[HSE06] bixbyite In2O3 (space group Ia-3), Tc on In's site, charge +2, spin 1, on the In site with 6 O at a mean 2.19 Å, about C2 symmetry, nucleus: In with 6 O at 2.10 to 2.32 Å, 3.87 Å from the atom with the most spin, mean of 2 alike (remark: the isotropic part lacks core polarization): smallest-magnitude principal value of the ¹¹⁵In hyperfine tensor = 9.82 MHz, ¹¹⁵In A-tensor principal component (middle in magnitude) = 10.1 MHz, principal ¹¹⁵In hyperfine coupling constant of largest magnitude = 11.2 MHz